r²SCAN predicts that a (10-10)-oriented film of Ti4Nb3Pt2 (about 8 Å thick (on the ordered crystal's own axes), with Au for the outermost Pt) has an E_vac − EF of 4.0 eV.
optB88-vdW gives a (11-20) slab of hexagonal TaMoN2 in P-6m2, No. 187 (5.7 Å film) an E_vac − EF of 3.8 eV.
HSE gives a (001) slab of tetragonal YC2 in I4/mmm, No. 139 (15.4 Å film) an E_vac − EF of 4.1 eV.
DFT-LDA predicts that a (110) slab of tetragonal HfTi2C2N in I4mm, No. 107 (8.8 Å film) has an E_vac − EF of 4.0 eV.
In experiments on Al (phase not stated), the work function is 4.41 eV (one particular crystal face). HSE gives a (10-11) slab of hexagonal close-packed Al (6.5 Å film) an E_vac − EF of 4.2 eV.
r²SCAN predicts that a (11-20) slab of rhombohedral MoSiC2 in R3m, No. 160 (7.7 Å film) has an E_vac − EF of 4.6 eV.
r²SCAN gives the (001) surface of rock-salt GaTe in Fm-3m (8.7 Å film) an E_vac − EF of 4.8 eV.
r²SCAN predicts that a neutral Cu vacancy in a sheet of CuGeO3 (30-atom cell) (remark: not the ground state; doubtful) has an E_vac − EF of 7.1 eV.
r2SCAN+rVV10 gives a (100) slab of tetragonal ZrCoPt2 in I4/mmm, No. 139 (5.8 Å film) an E_vac − EF of 4.5 eV.
r²SCAN predicts that a (100) slab of tetragonal SrLa4Pt4 in I4/m, No. 87 (19.1 Å film) has an E_vac − EF of 2.9 eV.
rev-vdW-DF2 predicts that an isolated sheet of rhombohedral CaTlSCl in R3m, No. 160 (3 layers) (remark: doubtful) has an E_vac − EF of 7.0 eV.
r²SCAN predicts that a (010) slab of orthorhombic YRhGa in Pnma, No. 62 (4.3 Å film) has an E_vac − EF of 3.6 eV.